First-principles data

When the reaction Ta-O + H2S → Ta-SH + H-O of one molecule with one Ta-O bond in amorphous-phase Ta2O5 (at one 1.9 Å bond picked as typical, with the attacked Ta bonded to 6 O, and the leaving O to 2 Ta at an angle of 141° to the bond, in the product) is calculated with r2SCAN+rVV10 (remark: a learned potential made the glass; other bonds change too; the attacked bond doesn't fully break), the Ta–O distance for the scissile bond (attacked to departing atom) is 2.07 angstrom, the separation between the Ta under attack and the incoming molecule's S is 2.46 angstrom, the interatomic distance between the reacting molecule's S and the migrating H is 2.53 angstrom and the separation between the departing oxygen and the hydrogen being transferred is 0.99 angstrom.

We ran HSE06 on r2SCAN+rVV10 geometries on antipolar orthorhombic (Pbca) ZrO2 with Y on 6.25% of the cation sites and H on 3.12% of the anion sites (stress-free, one quasi-random Zr30Y2O62H2 cell) (remark: not checked against measurements) and found that its theoretical energy gap (counting any defect levels) is 5.35 eV.